K₂SbOF₅ (No. 12), (001) surface plane
functional: r2SCAN+rVV10
surface energy: 0.23 J m-2

MgScO(BO3) (Pnma), (210) surface
functional: r2SCAN+rVV10
surface energy: 1.02 J m-2

LaNi₂Ir₃ (No. 191), (213̄0) surface plane, nonmagnetic calculation
functional: DFT (r2SCAN)
surface energy: 2.29 J m-2

BaLaPd₄GeSi₃ (No. 123), (101) surface plane
functional: DFT (r2SCAN)
surface energy: 1.02 J m-2

NbSiSb (No. 129), (001) surface plane
functional: DFT (r2SCAN)
surface energy: 0.88 J m-2

MgRh₂Ga (No. 194), (202̄1) surface plane
functional: DFT (r2SCAN)
surface energy: 1.56 J m-2

EuCd7Zn8Te8Se8 (R3m), (01-15) surface
functional: r2SCAN+rVV10
surface energy: 0.53 J m-2

copper(I) hexafluoroarsenate (No. 12), (112̄) surface plane
functional: DFT (r2SCAN)
surface energy: 0.08 J m-2

Zr₂VAl₃ (No. 194), (101̄0) surface plane
functional: DFT (r2SCAN)
surface energy: 1.78 J m-2

CsPa3O2N4 (P21/m), (001) surface
functional: r2SCAN+rVV10
surface energy: 0.52 J m-2

BaIrO₂ (No. 63), (221) surface plane
functional: DFT (r2SCAN)
surface energy: 0.85 J m-2

ordered MgSiAs₁.₅P₀.₅ (No. 5), (210) surface plane
functional: DFT (r2SCAN)
surface energy: 0.79 J m-2

Ag5Cu2I8 (P-42m), (102) surface
functional: DFT (r2SCAN)
surface energy: 0.14 J m-2

Ga₁₆Al₁₅Si₂As₃₁ (No. 8), (115) surface plane
functional: DFT (r2SCAN)
surface energy: 0.80 J m-2

Sr₂CaTeO₆ (No. 14), (100) surface plane
functional: DFT (r2SCAN)
remark: perhaps lowered by a distortion
surface energy: 1.29 J m-2

Zr₂TeI₂ (No. 8), (100) surface plane
functional: r2SCAN+rVV10
surface energy: 0.14 J m-2

lead(II) oxide (No. 148), (022̄1) surface plane
functional: DFT (r2SCAN)
surface energy: 0.24 J m-2

Hg₃Cd₈TcTe₈Se₄ (No. 8), (101) surface plane
functional: r2SCAN+rVV10
remark: may be polar
surface energy: 0.42 J m-2

copper metasilicate (No. 12), (100) surface plane
functional: r2SCAN+U+rVV10
surface energy: 0.33 J m-2

MgCu2-type BaPd₂, (111) surface plane, different surface termination
functional: DFT (r2SCAN)
surface energy: 0.85 J m-2

Co2GeAs3 (P21), (010) surface
functional: DFT (r2SCAN)
surface energy: 1.33 J m-2

Ca₇Nb₂O₁₂ (No. 155), (011̄2) surface plane
functional: DFT (r2SCAN)
remark: perhaps lowered by a distortion
surface energy: 1.12 J m-2

BaSr₂BiIBr₂ (No. 123), (102) surface plane
functional: DFT (r2SCAN)
surface energy: 0.34 J m-2

ordered KTa₀.₅Nb₀.₅O₃ (No. 99), (001) surface plane
functional: DFT (r2SCAN)
surface energy: 0.80 J m-2

LaNiGa (No. 14), (111̄) surface plane, nonmagnetic calculation
functional: DFT (r2SCAN)
surface energy: 1.19 J m-2

Tl2GeO3 (C2/c), (11-1) surface
functional: DFT (r2SCAN)
surface energy: 0.22 J m-2

LiPtAl₂ (No. 225), (110) surface plane
functional: DFT (r2SCAN)
surface energy: 1.28 J m-2

Ga₅AlSb₅As (No. 25), (010) surface plane
functional: r2SCAN+rVV10
surface energy: 0.68 J m-2

FeOsIrGe (No. 216), (211) surface plane
functional: DFT (r2SCAN)
surface energy: 1.90 J m-2

CuInHfSe₃ (No. 63), (010) surface plane
functional: r2SCAN+rVV10
surface energy: 0.29 J m-2

SrPb₂S₃ (No. 71), (011) surface plane
functional: r2SCAN+rVV10
surface energy: 0.56 J m-2

La₂Ir₂O₇ (No. 36), (100) surface plane
functional: DFT (r2SCAN)
surface energy: 1.09 J m-2